## amorphous InGaZnO<sub>4</sub> with a low mass density of 5.53 g cm⁻³, In atom (with a share of the trapped electrons; neighbours O at 2.09, 2.11, 2.23 and 2.39 Å; nearest metal In at 2.87 Å; 3.2 Å from the defect) at interstitial H (charge -1; as a hydroxyl; nearest metals Ga at 2.3 Å, Zn at 2.6 Å, In at 2.8 Å, In at 2.8 Å and Zn at 2.9 Å)
DFT (r2SCAN) results
remark: not checked against measurements; a learned potential made the glass; it may ionize in a larger cell; metals trap two of the electrons, and in HSE06 such forms are almost never as stable as charge +1; includes a lasting rearrangement of the glass; without the cell's charged background, about 0.2 eV higher per unit of positive charge; with the core hole its sign may differ
ΔE<sub>B</sub>(In 1s, initial state) with respect to the pristine-film In average: 0.08 eV
initial-state chemical shift of the In 1s XPS binding energy from the same atom's defect-free value: 0.03 eV